Simulation summary

Formula & Case & Functional & Remark & Result \\
\hline
bare anatase TiO2(101) & surface Ti atom (bonded to H and 5 O; 0.7 Å below the adsorbate-free surface's top heavy atom) beside the adsorbed product of the step SiH3* → SiH2* + H* (earlier: SiH3(NiPr2) dissociates at its bond to NiPr2), coverage 0.86 per nm² & PBEsol ΔSCF on r²SCAN+rVV10 geometries & its lab check passed, but had no case like this; its calibration, in a metal, may not carry over; the product may have lower forms; less sure, as electrons probably drifted into a level that the hole pulls down; less sure for a transition metal in a compound & Ti 2p3/2 binding energy (referenced to the vacuum level of the adsorbate-free surface, calibrated to one measured line) 462.38 eV \\
TiN(111), with a full layer of NH in the places of the next N & surface Ti atom (bonded to 3 N, and to 2 O of the adsorbate; 0.9 Å above the adsorbate-free surface's top heavy atom) beside intact adsorbed RuO4, coverage 1.08 per nm² & PBEsol ΔSCF on r²SCAN+rVV10 geometries & its lab check passed, but had no case like this; an idealized termination; its calibration, in a metal, may not carry over; a bond of the surface opens & BE(Ti 2p3/2) relative to the Fermi edge with single-line experimental calibration 455.49 eV \\
monoclinic HfO₂(001) sandwiched between Ti₃AlC(001) electrodes & Ti atom (bonded to 1 C at 2.08 Å, 4 Al at 2.77 to 2.92 Å and 4 Ti at 2.88 to 2.98 Å; 3.3 Å from the defect's centre; 4.1 Å into the electrode from the electrode's outer plane) at Cl on C's site (0.8 Å into the electrode from the electrode's outer plane) in a stack & PBEsol ΔSCF on r²SCAN geometries & atoms' shifts narrowly missed their lab check; one small model of the interface; includes a wider rearrangement of the stack; the stack's own moments are left out & Ti 2p3/2 CEBE (zero at EF, scale calibrated to one measured line) 454.51 eV; EB(Ti 2p) − mean EB(Ti 2p, defect-free electrode interior) -0.08 eV; Ti 2p initial-state shift with respect to the average binding energy in the electrode interior of the defect-free stack -0.03 eV; Ti 2p BE shift due to core-hole screening, relative to the mean line inside the electrode with the defect absent -0.05 eV \\
TiN(001)/HfO₂(010)/TiN(001) heterostructure with HfO₂ in the monoclinic phase & Ti atom (bonded to 4 N at 2.00 to 2.09 Å, 1 F at 2.27 Å and 1 O at 2.29 Å; bonded to the added F; in the electrode's outer plane) at F on N's site (in the electrode's outer plane) in a stack & PBEsol ΔSCF on r²SCAN geometries & atoms' shifts narrowly missed their lab check; one small model of the interface; the stack has a lower, rebuilt form & Ti 2p3/2 CEBE (zero at EF, scale calibrated to one measured line) 455.32 eV; EB(Ti 2p) − mean EB(Ti 2p, defect-free electrode interior) -0.20 eV; Ti 2p initial-state shift with respect to the average binding energy in the electrode interior of the defect-free stack -0.11 eV; Ti 2p BE shift due to core-hole screening, relative to the mean line inside the electrode with the defect absent -0.09 eV \\
TiN(001)/ZrO₂(010)/TiN(001) heterostructure with ZrO₂ in the monoclinic phase & Ti atom (bonded to 4 N at 2.04 to 2.14 Å and 1 O at 2.23 Å; 3.3 Å from the defect's centre; in the electrode's outer plane) at Al on N's site (2.4 Å into the monoclinic ZrO2(010) from the electrode's outer plane) in a stack & PBEsol ΔSCF on r²SCAN geometries & atoms' shifts narrowly missed their lab check; one small model of the interface; the stack has a lower, rebuilt form; includes a wider rearrangement of the stack; atoms move off their sites; the stack's own moments are left out & Ti 2p3/2 CEBE (zero at EF, scale calibrated to one measured line) 455.27 eV; EB(Ti 2p) − mean EB(Ti 2p, defect-free electrode interior) -0.29 eV; Ti 2p initial-state shift with respect to the average binding energy in the electrode interior of the defect-free stack -0.28 eV; Ti 2p BE shift due to core-hole screening, relative to the mean line inside the electrode with the defect absent -0.01 eV \\